Crystal & Space group & System & Functional & Result \\
\hline
β-Ga$_{2}$O$_{3}$ & C2/m & nearest-neighbor $\mathrm{Li_{Ga}}$–$\mathrm{N_{O}}$ pair, charge +2, spin 1/2, on the Ga site with 4 O at a mean 1.84 Å and the O site with 3 Ga at a mean 1.87 Å, about C1 symmetry, nucleus: Ga with 3 O at 1.80 to 1.86 Å and 1 N at 2.06 Å, 2.06 Å from the atom with the most spin & r2SCAN on HSE06 geometries & e²qQ/h for ⁶⁹Ga 61.9 MHz; site spin magnetisation (Voronoi-cell integration) 0.005 electrons \\
wurtzite GaN & P6$_{3}$mc & nearest-neighbor $\mathrm{Ca_{Ga}}$–$\mathrm{Li_{Ga}}$ pair, charge -2, spin 1/2, about Cs symmetry, nucleus: Ga with 4 N at 1.92 to 1.96 Å, 4.65 Å from the atom with the most spin, mean of 2 alike & DFT-HSE06 & e²qQ/h for ⁶⁹Ga 4.82 MHz; electric field gradient asymmetry parameter 0.06; site spin magnetisation (Voronoi-cell integration) 0.002 electrons; p-projected spin magnetization within the atom's PAW sphere 0.002 electrons; N$_{d}$↑ − N$_{d}$↓ in the atom's PAW sphere 0.001 electrons \\